DFT results

r²SCAN gives ordered AgInS0.5Se1.5 in C2 a θD from elastic constants of 177.7 K.
LDA predicts that MnNi3Ga2 in P-3m1 (remark: doubtful: it includes the strain energy of another functional's geometry) has a formation energy of -0.34 eV atom⁻¹.
HSE12s predicts that Ba5 Bi2 O2 in C2/m has a computed widest band gap in the vicinity of the Fermi level of 1.359 eV and a computed gap between the highest occupied and lowest unoccupied levels of 1.359 eV.
HSE predicts that a (010)-oriented surface of double perovskite La2NiTiO6 (5.5 Å film) has a computed Eg of 3.89 eV.
HSE predicts that the point defect Sn_{Bi} in Bi2 Hf6 V1 in P31m (1 in 6) has a substitutional energy of -0.47 eV.
MS-PBEl gives the point defect Ni_{Zn} in Cu2 Ge1 Te4 Zn1 in I-4 (1 in 4) (remark: doubtful: it includes the strain energy of another functional's geometry) a substitutional energy of 0.74 eV.
PET-OMat-S+D3(BJ) (machine-learned potential) predicts that the neutral point defect V_{Sn} in Cu2 O4 Sn1 Zn1 in C2/m (32-atom cell, from the pure elements) has a defect formation enthalpy ΔHf of 6.75 eV.
GGA-PBEsol predicts that the point defect Si_{Ge} (next to 5 Ge, 2 Mo and 3 Ti) in Ge6 Mo2 Ti1 in C222 (1 in 24) has a substitutional energy of -0.34 eV.